Simulation summary

BEEF-vdW predicts that Li2Ba2ZrS5 (C2/m) has an energy of formation of -1.87 eV per atom.

DFT (r2SCAN) predicts that WRu2Cu (Ama2) has an energy of formation of 0.10 eV per atom.

r2SCAN+rVV10 predicts that Ni6SiGa (P4/mmm) has an energy of formation of -0.37 eV per atom.

DFT (LDA) gives Pt5Ag (Cmmm) (remark: doubtful: it includes the strain energy of another functional's geometry) an energy of formation of 0.03 eV per atom.

DFT (r2SCAN) gives In2Al2AsBi3 (R3m) an energy of formation of -0.12 eV per atom.

PET-MAD-S 1.6 (machine-learned potential) gives CdGaSn2 (P4/mmm) an energy of formation of 0.19 eV per atom.

optB88-vdW predicts that LaIrBiO6 (P312) (remark: doubtful: it includes the strain energy of another functional's geometry) has an energy of formation of -1.89 eV per atom.

MACE-MPA-0+D3(BJ) (machine-learned potential) predicts that Ba2CdSeO6 (Fm-3m) has an energy of formation of -1.95 eV per atom.

DFT (r2SCAN) predicts that MgZn4Se4Te (Imm2) has an energy of formation of -0.90 eV per atom.

hybrid DFT (HSE06) gives Ru4CN2O (P2/m) (remark: doubtful: it includes the strain energy of another functional's geometry) an energy of formation of 0.65 eV per atom.

MS2 predicts that Ti2MoAl (P4/mmm) has an energy of formation of -0.34 eV per atom.

DFT (r2SCAN) gives TaNi6Ga (P-6m2) an energy of formation of -0.26 eV per atom.

MS-PBEl predicts that SrCu2 (Fd-3m) has an energy of formation of 0.13 eV per atom.

SCAN predicts that Cu2GaBTeSe3 (P1) (remark: doubtful: it includes the strain energy of another functional's geometry) has an energy of formation of -0.25 eV per atom.

PBEsol+D3 gives ordered MgSn0.5Si0.5P2 (I-4) (remark: doubtful: it includes the strain energy of another functional's geometry) an energy of formation of -0.36 eV per atom.

DFT (PBEsol) predicts that MgCd4S2Se3 (R3m) has an energy of formation of -0.73 eV per atom.

rVV10 gives MnZnSe2 (P-4m2) (remark: not the ground state) an energy of formation of -0.35 eV per atom.

MACE-MPA-0 (machine-learned potential) predicts that BaCa8P6 (R-3) has an energy of formation of -1.12 eV per atom.

PET-OMat-S (machine-learned potential) gives CaMg3As2N6 (P1) an energy of formation of -0.55 eV per atom.

hybrid DFT (HSE06) predicts that MoNbRuCu (P2/m) has an energy of formation of 0.06 eV per atom.

TPSS predicts that MnTiF6 (Fm-3m) has an energy of formation of -3.06 eV per atom.

DFT (LDA) gives ordered Mg0.25Cd0.25Zn0.5Te0.5S0.5 (P2) an energy of formation of -0.69 eV per atom.

DFT (r2SCAN) predicts that Ag2Ga2STe3 (C2) has an energy of formation of -0.40 eV per atom.

r2SCAN+D3(BJ) predicts that InSbTe2 (P4/mmm) (remark: doubtful) has an energy of formation of -0.19 eV per atom.

DFT (LDA) predicts that Hf3TiCN3 (Pm-3m) has an energy of formation of -1.85 eV per atom.

hybrid DFT (HSE06) predicts that MgSc3Ag2 (P4/mmm) has an energy of formation of -0.21 eV per atom.

hybrid DFT (HSE06) predicts that TiPdSn (P63/mmc) has an energy of formation of -0.63 eV per atom.

DFT (PBEsol) gives CsSn2F5 (I4/mmm) an energy of formation of -2.38 eV per atom.

DFT (PBEsol) predicts that ScZr2Ge6 (P6/mmm) has an energy of formation of -0.25 eV per atom.

DFT (PBEsol) gives BaSrNBr (R3m) an energy of formation of -1.40 eV per atom.

hybrid DFT (HSE06) predicts that ordered Hf0.5Ti0.5Ta3Si2 (Amm2) has an energy of formation of -0.70 eV per atom.

SevenNet-0 (machine-learned potential) predicts that Ti2ZnGa (P4/mmm) has an energy of formation of -0.41 eV per atom.